Computed values

Within DFT (r2SCAN), triclinic In2O(PO4) (No. 2) is found to have a m*_DOS (electrons) of 0.93 m0, a 300 K effective density of conduction-band states NC of 2.3e+19 per cm³, an energy separation between the two lowest conduction bands of 2.27 eV, a hole effective mass of 3.6 m0, a mdh* of 5.6 m0 and an effective valence band density of states (300 K) of 3.3e+20 per cm³.

C22H28N2O2S2 (C2) was studied in r2SCAN+rVV10, where its m*_DOS (electrons) equals 6.5 m0, its 300 K effective density of conduction-band states NC equals 4.2e+20 per cm³, its energy separation between the two lowest conduction bands equals 0.53 eV, its hole effective mass equals 7.4 m0, its mdh* equals 6.8 m0 and its effective valence band density of states (300 K) equals 4.5e+20 per cm³.

rhombohedral K2NaPu3O12 (No. 166) was studied in DFT (r2SCAN), where its m*_DOS (electrons) equals 3.4 m0, its 300 K effective density of conduction-band states NC equals 1.6e+20 per cm³, its energy separation to the next conduction band of the same spin equals 0.25 eV, its opposite-spin CB edge relative to the overall CB minimum equals 0.07 eV, its hole effective mass equals 3.8 m0 and its mdh* equals 2.5 m0.

monoclinic RbNaOsCl6 (No. 5) was studied in r2SCAN+rVV10, where its m*_DOS (electrons) equals 17 m0, its 300 K effective density of conduction-band states NC equals 1.8e+21 per cm³, its energy separation to the next conduction band of the same spin equals 0.00 eV, its hole effective mass equals 9.1 m0, its mdh* equals 10 m0 and its effective valence band density of states (300 K) equals 8e+20 per cm³.

Within r2SCAN+rVV10, monoclinic Cs3Nd2BiSe6 (No. 12) is found to have a m*_DOS (electrons) of 1.3 m0, a 300 K effective density of conduction-band states NC of 3.8e+19 per cm³, an energy separation between the two lowest conduction bands of 0.33 eV, a hole effective mass of 1.6 m0, a mdh* of 5.2 m0 and an effective valence band density of states (300 K) of 3e+20 per cm³.

common salt was studied in DFT (r2SCAN), where its m*_DOS (electrons) equals 0.41 m0, its 300 K effective density of conduction-band states NC equals 6.5e+18 per cm³, its hole effective mass equals 3.1 m0, its mdh* equals 7.2 m0, its effective valence band density of states (300 K) equals 4.8e+20 per cm³ and its splitting of the top two valence bands equals 0.00 eV.

Within DFT (r2SCAN), monoclinic Ag2RhF8 (No. 12) is found to have a m*_DOS (electrons) of 4.2 m0, a 300 K effective density of conduction-band states NC of 2.2e+20 per cm³, an energy separation to the next conduction band of the same spin of 0.17 eV, a hole effective mass of 34 m0, a mdh* of 17 m0 and an effective valence band density of states (300 K) of 1.7e+21 per cm³.

Within r2SCAN+rVV10, monoclinic NaPb2BiSe4 (No. 10) is found to have a m*_DOS (electrons) of 0.16 m0, a 300 K effective density of conduction-band states NC of 1.5e+18 per cm³, an energy separation between the two lowest conduction bands of 0.49 eV, a hole effective mass of 0.75 m0, a mdh* of 1.4 m0 and an effective valence band density of states (300 K) of 4.2e+19 per cm³.

Within DFT (r2SCAN), monoclinic K2Li2CeS4 (No. 12) is found to have a m*_DOS (electrons) of 29 m0, a 300 K effective density of conduction-band states NC of 3.9e+21 per cm³, an energy separation between the two lowest conduction bands of 0.00 eV, a hole effective mass of 2.7 m0, a mdh* of 3.5 m0 and an effective valence band density of states (300 K) of 1.7e+20 per cm³.

Within DFT (r2SCAN), monoclinic CuScSnSe3 (No. 11) is found to have a m*_DOS (electrons) of 1.2 m0, a 300 K effective density of conduction-band states NC of 3.5e+19 per cm³, an energy separation between the two lowest conduction bands of 0.33 eV, a hole effective mass of 1.1 m0, a mdh* of 1.6 m0 and an effective valence band density of states (300 K) of 4.9e+19 per cm³.

orthorhombic NbAsO4 (No. 33) was studied in DFT (r2SCAN), where its m*_DOS (electrons) equals 9.0 m0, its 300 K effective density of conduction-band states NC equals 6.7e+20 per cm³, its energy separation between the two lowest conduction bands equals 0.00 eV, its hole effective mass equals 4.3 m0, its mdh* equals 8.6 m0 and its effective valence band density of states (300 K) equals 6.4e+20 per cm³.

FrAtBr2 (R-3m) was studied in r2SCAN+rVV10, where its m*_DOS (electrons) equals 1.5 m0, its 300 K effective density of conduction-band states NC equals 4.8e+19 per cm³, its energy separation between the two lowest conduction bands equals 2.93 eV, its hole effective mass equals 1.4 m0, its mdh* equals 3.5 m0 and its effective valence band density of states (300 K) equals 1.6e+20 per cm³.

ZnSnSb2 (I-42d) was studied in r2SCAN+rVV10, where its m*_DOS (electrons) equals 0.023 m0, its 300 K effective density of conduction-band states NC equals 8.6e+16 per cm³, its energy separation between the two lowest conduction bands equals 0.54 eV, its hole effective mass equals 0.27 m0, its mdh* equals 0.86 m0 and its effective valence band density of states (300 K) equals 2e+19 per cm³. Experimentally, it has a hole mass of 0.031 m_e (valence band A).

Within r2SCAN+rVV10, trigonal KTmMgBr6 (No. 163) is found to have a m*_DOS (electrons) of 2.1 m0, a 300 K effective density of conduction-band states NC of 7.6e+19 per cm³, an energy separation between the two lowest conduction bands of 0.00 eV, a hole effective mass of 4.4 m0, a mdh* of 8.5 m0 and an effective valence band density of states (300 K) of 6.2e+20 per cm³.

CaIn2ZrO6 (R3) was studied in DFT (r2SCAN), where its m*_DOS (electrons) equals 0.41 m0, its 300 K effective density of conduction-band states NC equals 6.5e+18 per cm³, its energy separation between the two lowest conduction bands equals 1.89 eV, its hole effective mass equals 5.8 m0, its mdh* equals 19 m0 and its effective valence band density of states (300 K) equals 2e+21 per cm³.

Within DFT (r2SCAN), monoclinic Cs3Yb(SO4)3 (No. 9) is found to have a m*_DOS (electrons) of 22 m0, a 300 K effective density of conduction-band states NC of 2.7e+21 per cm³, an energy separation to the next conduction band of the same spin of 4.90 eV, a mdh* of 21 m0, an effective valence band density of states (300 K) of 2.4e+21 per cm³ and a spacing between the uppermost valence band and the next one of like spin of 0.05 eV.

LaAgSe2 (R-3m) was studied in r2SCAN+rVV10, where its m*_DOS (electrons) equals 2.5 m0, its 300 K effective density of conduction-band states NC equals 9.8e+19 per cm³, its energy separation between the two lowest conduction bands equals 0.63 eV, its hole effective mass equals 0.59 m0, its mdh* equals 4.2 m0 and its effective valence band density of states (300 K) equals 2.2e+20 per cm³.

Within r2SCAN+rVV10, Tl2TaCl6 (C2/m) is found to have a m*_DOS (electrons) of 3.5 m0, a 300 K effective density of conduction-band states NC of 1.6e+20 per cm³, an energy separation to the next conduction band of the same spin of 0.02 eV, a hole effective mass of 7.4 m0, a mdh* of 8.0 m0 and an effective valence band density of states (300 K) of 5.7e+20 per cm³.

Within r2SCAN+rVV10, orthorhombic Rb2RhS2 (No. 71) is found to have a m*_DOS (electrons) of 2.7 m0, a 300 K effective density of conduction-band states NC of 1.1e+20 per cm³, an energy separation to the next conduction band of the same spin of 0.11 eV, a hole effective mass of 2.3 m0, a mdh* of 7.5 m0 and an effective valence band density of states (300 K) of 5.2e+20 per cm³.

orthorhombic SrTeS3 (No. 62) was studied in r2SCAN+rVV10, where its m*_DOS (electrons) equals 2.2 m0, its 300 K effective density of conduction-band states NC equals 8.3e+19 per cm³, its energy separation between the two lowest conduction bands equals 0.00 eV, its hole effective mass equals 0.83 m0, its mdh* equals 1.6 m0 and its effective valence band density of states (300 K) equals 5e+19 per cm³.

orthorhombic zirconium(IV) pyrophosphate (No. 58) was studied in DFT (r2SCAN), where its m*_DOS (electrons) equals 0.96 m0, its 300 K effective density of conduction-band states NC equals 2.4e+19 per cm³, its energy separation between the two lowest conduction bands equals 0.13 eV, its hole effective mass equals 2.7 m0, its mdh* equals 3.2 m0 and its effective valence band density of states (300 K) equals 1.4e+20 per cm³.

cubic Cs4CaPb3F12 (No. 229) was studied in DFT (r2SCAN), where its m*_DOS (electrons) equals 1.3 m0, its 300 K effective density of conduction-band states NC equals 3.5e+19 per cm³, its energy separation between the two lowest conduction bands equals 0.00 eV, its hole effective mass equals 0.61 m0, its mdh* equals 0.58 m0 and its effective valence band density of states (300 K) equals 1.1e+19 per cm³.

monoclinic RbAcTiO4 (No. 11) was studied in DFT (r2SCAN), where its m*_DOS (electrons) equals 0.71 m0, its 300 K effective density of conduction-band states NC equals 1.5e+19 per cm³, its energy separation between the two lowest conduction bands equals 0.92 eV, its hole effective mass equals 7.4 m0, its mdh* equals 12 m0 and its effective valence band density of states (300 K) equals 1.1e+21 per cm³.

Within r2SCAN+rVV10, Rb2Pb2S3 (C2/c) is found to have a m*_DOS (electrons) of 0.80 m0, a 300 K effective density of conduction-band states NC of 1.8e+19 per cm³, an energy separation between the two lowest conduction bands of 0.32 eV, a hole effective mass of 1.4 m0, a mdh* of 1.3 m0 and an effective valence band density of states (300 K) of 3.7e+19 per cm³.